Computed values

When near-interfacial V_In defect containing 2 added H atoms, a-Al2O3 on a-In3GaZn2O8 (d_int = 2.3 Å (in a-In3GaZn2O8, from interface #1)) is calculated with TASK (remark: one site in one model; a metastable level in HSE06; the glass itself may hold the carrier; the same calculation in HSE06 missed its lab check), the +1/0 trap level above the valence band edge of amorphous In3GaZn2O8 is 1.28 eV. When defect complex of an oxygen vacancy and an added nitrogen atom near the a-HfO2/a-In3GaZn2O8 heterointerface (d_int = 2.9 Å (in a-In3GaZn2O8, from interface #1)) is calculated with TASK (remark: one site in one model; the glass itself may hold the carrier; the same calculation in HSE06 missed its lab check), the +2/-1 trap level above the valence band edge of amorphous In3GaZn2O8 is 0.68 eV.